Calculated properties

Task: estimate the r2SCAN result for SrTe3O8 (space group P4_2/m, tetragonal).
Answer: high-frequency edge of the phonon DOS 749 1/cm, highest longitudinal-optic mode frequency at the Brillouin zone centre 731 1/cm, average phonon frequency 350 1/cm, Debye temperature from the mean lattice vibrational frequency 672 K, width of the largest phonon bandgap 6 1/cm and ZPE 65.1 meV/atom